Calculated properties

formula  system  functional  ruthenium 3d5/2 electron binding energy below the Fermi level after calibration against a single experimental peak [eV]  Ru 3d5/2 CLS relative to the substrate component [eV]
pristine Ru(0001)  surface Ru atom (bonded to 9 Ru, and to Cl of the adsorbate; level with the adsorbate-free surface's top heavy atom; one of 3 alike) beside adsorbed atomic Cl, coverage 0.99 per nm²  PBEsol ΔSCF on r²SCAN+rVV10 geometries  279.77  -0.23